Calculated properties

a-InGaZnO (In:Ga:Zn = 1:3:6), O atom (bonded to 4 Zn; 3.45 Å from the defect) at interstitial H (charge -1; as a hydroxyl; nearest metals Zn at 2.5 Å, Zn at 2.5 Å, Zn at 2.6 Å, Zn at 2.8 Å and Zn at 3.0 Å) / DFT-r2SCAN (remark: not checked against measurements; a learned potential made the glass; it may ionize in a larger cell; metals trap two of the electrons, and in HSE06 such forms are almost never as stable as charge +1; without the cell's charged background, about 0.2 eV higher per unit of positive charge; with the core hole its sign may differ) / initial-state oxygen 1s core-electron binding energy minus its mean value in the film without defects: -0.49 eV / O 1s BE shift (initial state only, same atom, defective minus pristine): -0.24 eV
a-InGaZnO (In:Ga:Zn = 5:1:6), O atom (of a hydroxyl; neighbours In at 2.15 Å (which has 6 O), In at 2.19 Å (6 O), In at 2.37 Å (5 O); H at 0.971 Å; 0.97 Å from the defect) at interstitial H (charge +1; as a hydroxyl; nearest metals In at 2.6 Å, In at 2.6 Å, In at 2.7 Å, In at 2.8 Å and Zn at 3.5 Å) / DFT-r2SCAN (remark: not checked against measurements; a learned potential made the glass; includes a lasting rearrangement of the glass; without the cell's charged background, about 0.2 eV higher per unit of positive charge; with the core hole its sign may differ) / initial-state oxygen 1s core-electron binding energy minus its mean value in the film without defects: 0.91 eV / O 1s BE shift (initial state only, same atom, defective minus pristine): 1.26 eV
reduced-density amorphous InGaZnO4 (ρ = 5.24 g cm⁻³), O atom (bonded to 1 In and 3 Zn; to 3 Zn without the defect; 3.25 Å from the defect) at interstitial H (charge -1; as a hydroxyl; nearest metals Zn at 2.4 Å, Ga at 2.6 Å, In at 2.6 Å, In at 2.7 Å and Ga at 2.9 Å) / DFT-r2SCAN (remark: not checked against measurements; a learned potential made the glass; metals trap two of the electrons, and in HSE06 such forms are almost never as stable as charge +1; without the cell's charged background, about 0.2 eV higher per unit of positive charge; with the core hole its sign may differ) / initial-state oxygen 1s core-electron binding energy minus its mean value in the film without defects: -0.21 eV / O 1s BE shift (initial state only, same atom, defective minus pristine): 0.21 eV
amorphous In-Ga-Zn oxide (In:Ga:Zn = 4:2:3), O atom (bonded to 2 In, 1 Ga and 1 Zn; 2.66 Å from the defect) at an O vacancy holding one H (charge -1; as H on metal; the missing O was bonded to 1 In, 1 Ga and 2 Zn; nearest metals In at 1.4 Å, In at 2.1 Å, In at 2.1 Å, Zn at 3.0 Å and Ga at 3.4 Å) / DFT-r2SCAN (remark: not checked against measurements; a learned potential made the glass; metals trap two of the electrons, and in HSE06 such forms are almost never as stable as charge +1; without the cell's charged background, about 0.2 eV higher per unit of positive charge; with the core hole its sign may differ) / initial-state oxygen 1s core-electron binding energy minus its mean value in the film without defects: 0.68 eV / O 1s BE shift (initial state only, same atom, defective minus pristine): -0.26 eV
amorphous Ga2O3, O atom (bonded to 4 Ga; 2.39 Å from the defect) at an O vacancy holding one H (charge +1; as H on metal; the missing O was bonded to 3 Ga; nearest metals Ga at 1.7 Å, Ga at 2.0 Å, Ga at 2.0 Å, Ga at 2.9 Å and Ga at 3.1 Å) / DFT-r2SCAN (remark: not checked against measurements; a learned potential made the glass; without the cell's charged background, about 0.2 eV higher per unit of positive charge; with the core hole its sign may differ) / initial-state oxygen 1s core-electron binding energy minus its mean value in the film without defects: 0.34 eV / O 1s BE shift (initial state only, same atom, defective minus pristine): 0.49 eV
a-InGaZnO (In:Ga:Zn = 1:3:2), O atom (bonded to 1 In, 1 Ga and 2 Zn; 3.75 Å from the defect) at interstitial H (charge +1; as a hydroxyl; nearest metals Ga at 2.4 Å, Zn at 2.5 Å, Zn at 2.8 Å, Zn at 2.9 Å and Zn at 2.9 Å) / DFT-r2SCAN (remark: not checked against measurements; a learned potential made the glass; without the cell's charged background, about 0.2 eV higher per unit of positive charge; with the core hole its sign may differ) / initial-state oxygen 1s core-electron binding energy minus its mean value in the film without defects: 0.27 eV / O 1s BE shift (initial state only, same atom, defective minus pristine): 0.01 eV
amorphous Ga-Zn oxide (Ga:Zn = 1:5), O atom (bonded to 4 Zn; 3.53 Å from the defect) at an O vacancy (charge +2; the missing O was bonded to 4 Zn; nearest metals Zn at 2.4 Å, Zn at 2.5 Å, Zn at 2.5 Å, Zn at 2.7 Å and Zn at 3.6 Å) / DFT-r2SCAN (remark: not checked against measurements; a learned potential made the glass; without the cell's charged background, about 0.2 eV higher per unit of positive charge; with the core hole its sign may differ) / initial-state oxygen 1s core-electron binding energy minus its mean value in the film without defects: 0.74 eV / O 1s BE shift (initial state only, same atom, defective minus pristine): 0.34 eV
amorphous In2O3, O atom (bonded to 3 In; to 4 In without the defect; 2.04 Å from the defect) at interstitial H (charge -1; as a hydroxyl; nearest metals In at 2.6 Å, In at 2.7 Å, In at 3.0 Å, In at 3.1 Å and In at 3.2 Å) / DFT-r2SCAN (remark: not checked against measurements; a learned potential made the glass; it may ionize in a larger cell; metals trap two of the electrons, and in HSE06 such forms are almost never as stable as charge +1; includes a lasting rearrangement of the glass; without the cell's charged background, about 0.2 eV higher per unit of positive charge; with the core hole its sign may differ) / initial-state oxygen 1s core-electron binding energy minus its mean value in the film without defects: -0.38 eV / O 1s BE shift (initial state only, same atom, defective minus pristine): -0.83 eV